Simulation summary

r2SCAN+rVV10 gives monoclinic AlSe [C2/m] a layer thickness between outermost nuclei of 3.19 Å, a layer spacing in the crystal of 5.47 Å and a shortest contact between layers of 3.65 Å.

r2SCAN+rVV10 predicts that trigonal CScY [P3m1] has a layer thickness between outermost nuclei of 2.52 Å, a layer strain when freed of 0.5 %, a layer spacing in the crystal of 5.94 Å and a shortest contact between layers of 3.91 Å.

r2SCAN+rVV10 gives Pd2AuF11 [Ibam] a layer thickness between outermost nuclei of 4.29 Å, a layer spacing in the crystal of 5.21 Å and a shortest contact between layers of 2.55 Å.

r2SCAN+rVV10 gives monoclinic Br4KNbO [C2] a layer thickness between outermost nuclei of 3.61 Å, a layer strain when freed of 0.0 %, a layer spacing in the crystal of 6.30 Å and a shortest contact between layers of 3.78 Å.

r2SCAN+rVV10 gives ZrTiS4 [P2/m] a layer thickness between outermost nuclei of 2.89 Å, a layer strain when freed of 0.0 %, a layer spacing in the crystal of 5.79 Å and a shortest contact between layers of 3.53 Å.

r2SCAN+rVV10 predicts that rhombohedral AlBa2Cu2 [R-3m] has a layer thickness between outermost nuclei of 5.25 Å, a layer strain when freed of 1.0 %, a layer spacing in the crystal of 9.49 Å and a shortest contact between layers of 4.08 Å.

r2SCAN+rVV10 predicts that triclinic AsS2Te [P1] has a layer thickness between outermost nuclei of 2.76 Å, a layer spacing in the crystal of 5.85 Å and a shortest contact between layers of 3.38 Å.

r2SCAN+rVV10 predicts that rhombohedral Ba2Ni2Rh [R-3m] has a layer thickness between outermost nuclei of 4.81 Å, a layer strain when freed of 0.4 %, a layer spacing in the crystal of 9.05 Å and a shortest contact between layers of 4.16 Å.

r2SCAN+rVV10 gives YS2Br2 [P-1] a layer thickness between outermost nuclei of 3.61 Å, a layer spacing in the crystal of 6.42 Å and a shortest contact between layers of 3.45 Å.

r2SCAN+rVV10 predicts that triclinic C14H10CdN6S2 [P-1] has a layer thickness between outermost nuclei of 7.10 Å, a layer spacing in the crystal of 6.75 Å and a shortest contact between layers of 2.29 Å.

r2SCAN+rVV10 gives Li2C2N8·2H2O [P-1] a layer thickness between outermost nuclei of 6.93 Å, a layer spacing in the crystal of 7.34 Å and a shortest contact between layers of 1.76 Å.

r2SCAN+rVV10 predicts that monoclinic CoNb2Se6 [C2/m] has a layer thickness between outermost nuclei of 3.77 Å, a layer spacing in the crystal of 6.25 Å and a shortest contact between layers of 3.52 Å.

r2SCAN+rVV10 predicts that monoclinic Au2F8Zn [C2/m] has a layer thickness between outermost nuclei of 2.76 Å, a layer spacing in the crystal of 5.16 Å and a shortest contact between layers of 2.63 Å.

r2SCAN+rVV10 gives orthorhombic AlAuTe2 [Ibam] a layer thickness between outermost nuclei of 3.13 Å, a layer spacing in the crystal of 4.96 Å and a shortest contact between layers of 3.75 Å.

r2SCAN+rVV10 predicts that monoclinic FeSe6Ta2 [C2/m] has a layer thickness between outermost nuclei of 3.86 Å, a layer spacing in the crystal of 6.32 Å and a shortest contact between layers of 3.55 Å.

r2SCAN+U+rVV10 gives monoclinic Cl3Ti [C2/c] a layer thickness between outermost nuclei of 2.83 Å, a layer spacing in the crystal of 5.82 Å and a shortest contact between layers of 3.63 Å.